Task: estimate the r2SCAN+rVV10 result for La2ThHfO7 in Cmcm.
Answer: E_f -3.9 eV per atom